First-principles data

tetragonal NaBiCu2O4 in P4/nmm, no. 129 by r2SCAN meta-GGA -> highest magnetic moment on any atom 0.49 μB, μ_0M_s 0.00 T, ferromagnetic stabilization energy relative to the lowest competing magnetic order -48 meV per magnetic atom
Pb2TiTcO6 in Pc by r2SCAN meta-GGA -> highest magnetic moment on any atom 1.51 μB, μ_0M_s 0.00 T, ferromagnetic stabilization energy relative to the lowest competing magnetic order -284 meV per magnetic atom